At the PBEsol on r²SCAN geometries level, Zn in solid solution in cubic OsAl (Pm-3m) (chemical potentials bounded by the elemental phases or spontaneous vacancy formation, competing compounds not considered) (remark: the same calculation in r2SCAN missed its lab check; this route is in doubt) shows a Q (V_Os mechanism, equilibrium, Os-rich, from the most stable site) of 4.27 eV, an equilibrium Ea for Al-vacancy-assisted diffusion from the ground-state site, Os-rich of 6.59 eV, an equilibrium Ea for Os-vacancy-assisted diffusion from the ground-state site, Al-rich of 3.56 eV and a Q (V_Al mechanism, equilibrium, Al-rich, from the most stable site) of 8.71 eV.